First-principles data

Formula & Symmetry & System & Method & Remark & Result \\
\hline
Lu3Pt2PdBi3 & Imm2 & - & PBEsol & doubtful & DOS within ~0.2 eV of E$_F$ 0.050 states/eV per atom \\
Pb2CuWS6 & I4/m & - & PBEsol & - & average volume per atom 20.1 Å3/atom \\
CoCuAl$_2$ & P$\bar{6}$m2, no. 187 & - & EAM (force field) & doubtful: it relaxed to a cell whose proportions differ from the given one's by over 8% & average volume per atom 14.0 Å3/atom \\
Mo$_{10}$Ge$_3$Si$_3$ & Fmm2, no. 42 & under uniaxial strain of -3.6% in the [100] direction & PBE & - & unit cell dimension a 4.784 Å; cell length b 13.94 Å; cell parameter along the c axis 14.01 Å; mass per unit volume 8.966 g/cm^3; mean nearest-neighbor separation 2.529 Å; distance from silicon to the closest atom in its first coordination shell 2.547 Å \\
Hg$_2$Cd$_3$S$_2$Se$_3$ & R3m, no. 160 & - & PET-OMat-S (machine-learned potential) & - & ΔH$_f$ -0.43 eV/atom \\
SrCaMg$_4$ & P6$_3$mc, no. 186 & (0001) biaxial strain, ε = -1.5% & PBEsol & - & out-of-plane strain normal to (0001) 1.051 % \\
Sn2Si3Ge5 & C2 & -3% uniaxial strain along [100], other dimensions held & GFN1-xTB (tight binding) & - & strain-induced change in total energy 8.380 meV/atom; axial stress under uniaxial loading (tensile positive) -3.658 GPa \\
SrPbAsI & Pmm2, no. 25 & under an applied pressure of 0.5 GPa & PBEsol & - & distance from iodine to the furthest atom in its first coordination sphere 3.162 Å; volumetric change -2.555 % \\